DFT results

Formula & Case & Theory & Remark & Result \\
\hline
ferroelectric Pca2_1 HfO₂(001) film sandwiched between W(110) electrodes under short-circuit conditions & 8 cation planes thick, bcc W strained to fit the film, abrupt single-domain model, polarization counted from cubic fluorite, with 1/2 O removed for each outermost cation at its top interface, polarized toward the top interface, planes counted from the interface that the polarization points away from & r2SCAN+rVV10 & not checked against measurements & avg. cation Bader charge, cation plane no. 7 2.64 e; avg. cation Bader charge, cation plane no. 8 2.08 e \\
wurtzite ZnO(0001) film sandwiched between N-terminated VN(111) electrodes under short-circuit conditions & thickness: 8 cation planes, electrodes: VN (B1) strained to the film, model: abrupt single-domain, plane numbering: along P & r2SCAN+rVV10 & not checked against measurements; an electrode reconstructed & avg. cation Bader charge, cation plane no. 7 1.27 e; avg. cation Bader charge, cation plane no. 8 1.28 e \\
wurtzite Zn₀.₆₇Mg₀.₃₃O(0001) film sandwiched between Ta-terminated TaC(111) electrodes under short-circuit conditions & 8 cation planes, ordered alloy with zigzag chains of the minority cation, rock-salt TaC strained to the film, single domain, planes counted from the interface the polarization points away from & r2SCAN+rVV10 & not checked against measurements; an interface reacted & avg. cation Bader charge, cation plane no. 7 1.40 e; avg. cation Bader charge, cation plane no. 8 0.92 e \\
a shorted capacitor of tetragonal (P4mm) KNbO3 (001) between LaO-ended LaNiO3(001) electrodes & 17 cation planes thick, ending in NbO2, cubic perovskite LaNiO3 strained to fit the film, started as one domain, polarity named as it started, planes counted from the interface that the polarization points away from & r2SCAN+rVV10 & not checked against measurements; the film split into two opposed domains, so its polarization and field are only means & avg. cation Bader charge, cation plane no. 7 2.84 e; avg. cation Bader charge, cation plane no. 8 0.83 e; avg. cation Bader charge, cation plane no. 9 2.83 e; avg. cation Bader charge, cation plane no. 10 0.83 e; avg. cation Bader charge, cation plane no. 11 2.82 e; avg. cation Bader charge, cation plane no. 12 0.83 e \\
shorted capacitor with a tetragonal PbTiO₃ (001) ferroelectric layer (P4mm) on SrRuO₃(001) with SrO termination and under Ag(001) & 17 cation planes thick, ending in TiO2, cubic perovskite SrRuO3 and fcc Ag strained to fit the film, abrupt single-domain model, polarized away from the top interface, reached by spontaneous reversal from the opposite polarity, planes counted from the interface that the polarization points away from & r2SCAN+rVV10 & not checked against measurements; the top electrode is strained by up to 5.0% & avg. cation Bader charge, cation plane no. 7 2.31 e; avg. cation Bader charge, cation plane no. 8 1.43 e; avg. cation Bader charge, cation plane no. 9 2.31 e; avg. cation Bader charge, cation plane no. 10 1.43 e; avg. cation Bader charge, cation plane no. 11 2.31 e; avg. cation Bader charge, cation plane no. 12 1.43 e \\
a shorted capacitor of polar (Pca21) Hf0.5Zr0.5O2 (001) between Ti-ended TiN(111) electrodes & 8 cation planes thick, ordered alloy, rock-salt TiN strained to fit the film, abrupt single-domain model, polarization counted from cubic fluorite, polarized from bottom to top, with one added O atom between cation planes 3 and 4 from the bottom, one per 79 Å², neutral cell, planes counted from the interface that the polarization points away from & r2SCAN+rVV10 & not checked against measurements; the film became distorted at an interface & avg. cation Bader charge, cation plane no. 7 2.55 e; avg. cation Bader charge, cation plane no. 8 2.01 e \\
a shorted capacitor of wurtzite Al0.67Sc0.33N (0001) between Mo(110) electrodes & 8 cation planes thick, ordered alloy with zigzag chains of the rarer cation, bcc Mo strained to fit the film, single domain, with Ti in place of the metal of the electrode's first plane at its top interface, polarized away from the top interface, planes counted from the interface that the polarization points away from & r2SCAN+rVV10 & not checked against measurements & avg. cation Bader charge, cation plane no. 7 2.22 e; avg. cation Bader charge, cation plane no. 8 2.02 e \\
short-circuited RuAl(110)/wurtzite ZnO(0001)/RuAl(110) capacitor & 8 cation layers thick, CsCl-type RuAl strained to match the film, single domain with abrupt interfaces, layers numbered along the polarization direction & r2SCAN+rVV10 & not checked against measurements; the electrode is strained by up to 6.2%; an electrode reconstructed & avg. cation Bader charge, cation plane no. 7 1.26 e; avg. cation Bader charge, cation plane no. 8 0.97 e \\
a shorted capacitor of wurtzite AlN (0001) between Pt(111) electrodes & 8 cation planes thick, fcc Pt strained to fit the film, abrupt single-domain model, with 1/3 H added for each outermost cation at its top interface, polarized away from the top interface, planes counted from the interface that the polarization points away from & r2SCAN+rVV10 & not checked against measurements; an electrode reconstructed & avg. cation Bader charge, cation plane no. 7 2.40 e; avg. cation Bader charge, cation plane no. 8 2.35 e \\
parallel-plate capacitor of wurtzite-type Al₀.₆₇Sc₀.₃₃N(0001) with both Pt(111) plates grounded & 8 cation planes thick, ordered alloy with zigzag chains of the rarer cation, fcc Pt strained to fit the film, single domain, with 1/3 F added for each outermost cation at its top interface, polarized toward the top interface, planes counted from the interface that the polarization points away from & r2SCAN+rVV10 & not checked against measurements & avg. cation Bader charge, cation plane no. 7 2.24 e; avg. cation Bader charge, cation plane no. 8 2.19 e \\
MFM capacitor at V = 0 (film: Pca21 HfO₂ (001), both electrodes: IrO₂ (100) with O termination) & 8 cation planes thick, rutile IrO2 strained to fit the film, abrupt single-domain model, polarization counted from cubic fluorite, polarized from bottom to top, with one O moved from the film's outermost layer into the electrode at the bottom interface, one per 79 Å², neutral cell, planes counted from the interface that the polarization points away from & r2SCAN+rVV10 & not checked against measurements; the electrode is strained by up to 5.1%; the film became distorted at an interface & avg. cation Bader charge, cation plane no. 7 2.65 e; avg. cation Bader charge, cation plane no. 8 2.62 e \\
MFM capacitor at V = 0 (film: Pca21 ZrO₂ (001), both electrodes: TiN (111) with Ti termination) & 8 cation planes thick, rock-salt TiN strained to fit the film, abrupt single-domain model, polarization counted from cubic fluorite, with 1/2 O removed and 1/2 F added for each outermost cation at its top interface, polarized toward the top interface, planes counted from the interface that the polarization points away from & r2SCAN+rVV10 & not checked against measurements & avg. cation Bader charge, cation plane no. 7 2.64 e; avg. cation Bader charge, cation plane no. 8 1.78 e \\
ferroelectric Pca2_1 ZrO₂(001) film sandwiched between Mo(110) electrodes under short-circuit conditions & 8 cation planes thick, bcc Mo strained to fit the film, abrupt single-domain model, polarization counted from cubic fluorite, polarized from bottom to top, with one O moved from the film's outermost layer into the electrode at the bottom interface, one per 80 Å², neutral cell, planes counted from the interface that the polarization points away from & r2SCAN+rVV10 & not checked against measurements & avg. cation Bader charge, cation plane no. 7 2.67 e; avg. cation Bader charge, cation plane no. 8 2.25 e \\